DFT results

## cubic Sc6Ga2O in Fm-3m, No. 225
SCAN results
remark: doubtful: it includes the strain energy of another functional's geometry
ΔHf: -1.1 eV atom⁻¹

## monoclinic Cd3N2 (cadmium nitride) in C2/m, No. 12
GGA-PBEsol results
ΔHf: 0.5 eV atom⁻¹
experiment: Cd3N2 (Sc2O3 type, Ia-3): formation enthalpy 38.6 kcal/mol (298 K)

## CsKAgSb in P21/m
HSE results
ΔHf: -0.5 eV atom⁻¹

## Ca5S4Se in I4/mmm
LDA results
ΔHf: -2.3 eV atom⁻¹

## cubic V6WSi in Pm-3, No. 200
PET-OMat-S (machine-learned potential) results
ΔHf: -0.2 eV atom⁻¹

## TaTiC2 in Pmmn
GGA-PBEsol results
ΔHf: -0.9 eV atom⁻¹

## rhombohedral BaCaTi2O6 in R3, No. 146
MACE-MPA-0 (machine-learned potential) results
ΔHf: -3.2 eV atom⁻¹

## tetragonal Sc5Ni3 in P4/mmm, No. 123
r²SCAN results
ΔHf: -0.3 eV atom⁻¹

## orthorhombic GeSi4C5 in Imm2, No. 44
r²SCAN results
ΔHf: -0.2 eV atom⁻¹

## Y2PtO2 in I4/mmm
GGA-PBEsol results
ΔHf: -2.6 eV atom⁻¹

## hexagonal TaV2C in P63/mmc, No. 194
MACE-MPA-0 (machine-learned potential) results
ΔHf: -0.4 eV atom⁻¹

## orthorhombic FeBi2 in Pnnm, No. 58
BLYP results
remark: doubtful: it includes the strain energy of another functional's geometry
ΔHf: 0.3 eV atom⁻¹